rubidium yttrium uranium telluride Rb4Y3UTe8 (No. 166) by r2SCAN+rVV10 => formation energy from the elements -1.55 eV per atom
orthorhombic sodium manganese(III) oxide by r2SCAN+U => formation energy from the elements -2.05 eV per atom
intermetallic LaMg3 (No. 194) by DFT-r2SCAN => formation energy from the elements -0.09 eV per atom; vs experimental value: LaMg3 (Fm-3m): formation enthalpy -53.6 kJ/mol
intermetallic Fe2WAl (No. 225) by DFT-r2SCAN => formation energy from the elements -0.11 eV per atom
mercury gallium aluminum selenide HgGaAlSe4 (No. 82) by r2SCAN+rVV10 => formation energy from the elements -0.70 eV per atom
intermetallic Zr3Co7Ni2 (No. 166) by DFT-r2SCAN => formation energy from the elements -0.23 eV per atom
rubidium cerium silver sulfide RbCeAgS3 (No. 63) by r2SCAN+rVV10 => formation energy from the elements -1.52 eV per atom
ordered Sr1.5Ca0.5ReN3 (No. 164) by DFT-r2SCAN => formation energy from the elements -0.94 eV per atom
terbium iridium germanide Tb3Ir2Ge3 (No. 63) by DFT-r2SCAN => formation energy from the elements -1.02 eV per atom
HfNi5 (P6/mmm) by DFT-r2SCAN => formation energy from the elements -0.27 eV per atom
yttrium scandium selenide YScSe3 (No. 63) by DFT-r2SCAN => formation energy from the elements -2.06 eV per atom
Ba3Sr2Ca2In4 (P-3m1) by DFT-r2SCAN => formation energy from the elements -0.37 eV per atom
NpPtPH (P3m1) by DFT-r2SCAN => formation energy from the elements -1.01 eV per atom
ordered Na2ZnGe0.5Si0.5 (No. 38) by DFT-r2SCAN => formation energy from the elements -0.15 eV per atom
Re3Te4Cl (P-1) by r2SCAN+rVV10 => formation energy from the elements -0.32 eV per atom
lead aluminum oxide PbAl4O7 (No. 31) by DFT-r2SCAN => formation energy from the elements -2.91 eV per atom